According to WC, In$_2$CuSn [Pm, No. 6] has a density of states within about 0.2 eV of the Fermi level of 0.364 states/eV per atom and a mean Fermi velocity of 8.883 10⁵ m/s.

At the BEEF-vdW level, ZrAuAl [P6$_3$/mmc, No. 194] (uniaxial strain ε = +1.5% along [11$\bar{2}$0]) shows a density of states within about 0.2 eV of the Fermi level of 0.849 states/eV per atom, an energy relative to the unstrained cell of 1.868 meV/atom and a uniaxial stress, positive in tension of 2.395 GPa.

According to PBEsol, ordered Ta$_{0.5}$Nb$_{0.5}$W$_3$ [P4/mmm, No. 123] has a density of states within about 0.2 eV of the Fermi level of 0.374 states/eV per atom, a shear modulus (Hill average) of 129.1 GPa, a Young's modulus (Hill average) of 337.6 GPa, an elastic constant C11 of 456.2 GPa, an elastic constant C12 of 222.4 GPa and an elastic constant C13 of 195.6 GPa.

At the r2SCAN+SOC level, Y$_3$InN [Pm$\bar{3}$m, No. 221] (ε$_{biax}$ = +2.25% in the (001) plane) shows a density of states within about 0.2 eV of the Fermi level of 0.420 states/eV per atom, an energy relative to the unstrained cell of 13.65 meV/atom and a mean in-plane stress, positive in tension of 4.165 GPa.

According to LDA, HfNi5 [Cmmm] (+1.5% biaxial strain in the (100) plane) (remark: doubtful: the average over energy may be far from the value at the Fermi level itself, and can even change the other way) has a density of states within about 0.2 eV of the Fermi level of 1.041 states/eV per atom.

At the r2SCAN level, EuGe2-type BaSi$_2$ ((11$\bar{2}$0) biaxial strain, ε$_∥$ = -2.25%, ε$_⊥$ = 0) shows a density of states within about 0.2 eV of the Fermi level of 0.318 states/eV per atom, a mean Fermi velocity of 5.788 10⁵ m/s, a Drude plasma energy (mean over directions) of 3.841 eV, an energy relative to the unstrained cell of 10.93 meV/atom and a mean in-plane stress, positive in tension of -3.155 GPa.

At the r2SCAN-L level, In$_3$SbSe$_2$ [I4/mmm, No. 139] (uniaxial strain ε = +2.4% along [110]) shows a density of states within about 0.2 eV of the Fermi level of 0.318 states/eV per atom, an energy relative to the unstrained cell of 2.710 meV/atom and a uniaxial stress, positive in tension of 1.563 GPa.

At the BEEF-vdW level, NbZrSnSe$_6$ [R3, No. 146] shows a density of states within about 0.2 eV of the Fermi level of 0.297 states/eV per atom.

At the WC level, YTiPt [P4/nmm] shows a density of states within about 0.2 eV of the Fermi level of 1.074 states/eV per atom.

At the HSE03 level, Sn$_2$GePb$_5$ [Pm, No. 6] shows a density of states within about 0.2 eV of the Fermi level of 0.151 states/eV per atom.

At the HSE06 level, Co$_2$C [Pnnm, No. 58] (ε$_{biax}$ = -0.75% in the (001) plane) shows a density of states within about 0.2 eV of the Fermi level of 0.460 states/eV per atom, an energy relative to the unstrained cell of 1.517 meV/atom and a mean in-plane stress, positive in tension of -3.692 GPa.

According to WC, MoPtAl$_2$ [P4/mmm, No. 123] has a density of states within about 0.2 eV of the Fermi level of 0.663 states/eV per atom and a mean Fermi velocity of 3.605 10⁵ m/s.

According to PBEsol+SOC, TiTaGaC [P$\bar{3}$m1, No. 164] (lattice parameters set to HfTaGaC values) has a density of states within about 0.2 eV of the Fermi level of 0.348 states/eV per atom.

According to r2SCAN, Pb$_2$MnO$_3$ [Immm, No. 71] (remark: not the ground state) has a density of states within about 0.2 eV of the Fermi level of 0.157 states/eV per atom, a spin polarisation near the Fermi level of 18.43 % and a largest spin moment on one atom of 3.237 μB.

According to r2SCAN, Fe$_3$Cu [P6$_3$/mmc, No. 194] has a density of states within about 0.2 eV of the Fermi level of 0.904 states/eV per atom, a spin polarisation near the Fermi level of -68.87 % and a largest spin moment on one atom of 2.896 μB.

According to r2SCAN, Mg2NiAg3 [R-3m] (on the lattice of Mg2NiCu3) has a density of states within about 0.2 eV of the Fermi level of 0.334 states/eV per atom.

At the LDA level, Mg$_2$TiAl [P4/mmm, No. 123] (lattice parameters set to Mg$_2$TiSn values) shows a density of states within about 0.2 eV of the Fermi level of 0.571 states/eV per atom and a mean Fermi velocity of 3.768 10⁵ m/s.

At the r2SCAN level, ordered NbW$_{0.5}$Mo$_{0.5}$ [F$\bar{4}$3m, No. 216] shows a density of states within about 0.2 eV of the Fermi level of 0.632 states/eV per atom and a mean Fermi velocity of 7.545 10⁵ m/s.

At the r2SCAN level, MgZr$_2$N [R3m, No. 160] shows a density of states within about 0.2 eV of the Fermi level of 0.569 states/eV per atom, a mean Fermi velocity of 3.623 10⁵ m/s, a Drude plasma energy (mean over directions) of 3.614 eV, a Drude plasma energy (in the basal plane) of 3.870 eV, a Drude plasma energy (along c) of 3.039 eV and a resistivity times mean free path, ρλ (mean over directions) of 16.35 10⁻¹⁶ Ω m².

At the HSE06 level, Ti$_4$InC$_2$S [P$\bar{6}$m2, No. 187] shows a density of states within about 0.2 eV of the Fermi level of 0.202 states/eV per atom.

At the WC level, ordered In$_{0.75}$Ga$_{0.25}$ [Pm$\bar{3}$m, No. 221] shows a density of states within about 0.2 eV of the Fermi level of 0.463 states/eV per atom.

According to r2SCAN, CaLu$_2$Ru [P4/mmm, No. 123] (lattice parameters set to CaY$_2$Ru values) has a density of states within about 0.2 eV of the Fermi level of 0.633 states/eV per atom, a Drude plasma energy (mean over directions) of 3.597 eV, a Drude plasma energy (in the basal plane) of 3.131 eV, a Drude plasma energy (along c) of 4.382 eV, a resistivity times mean free path, ρλ (mean over directions) of 20.59 10⁻¹⁶ Ω m² and a resistivity times mean free path, ρλ (in the basal plane) of 25.41 10⁻¹⁶ Ω m².

According to r2SCAN, W4V2CN [P-3m1] (on the lattice of Ti4V2CN) has a density of states within about 0.2 eV of the Fermi level of 0.891 states/eV per atom.

According to MS2, TaCo$_2$Al [P4/mmm, No. 123] has a density of states within about 0.2 eV of the Fermi level of 0.653 states/eV per atom and a mean Fermi velocity of 4.163 10⁵ m/s.